Simulation summary

| Compound | Symmetry | Theory | Remark | Energy of mixing from Sn2Ge3SSe4 and Sn2Ge3STe4 in the R3m structure [meV/atom] |
|---|---|---|---|---|
| Sn₄Ge₆S₂Te₅Se₃ | Pm | r2SCAN | doubtful: it includes the strain energy of another functional's geometry | 10.12 |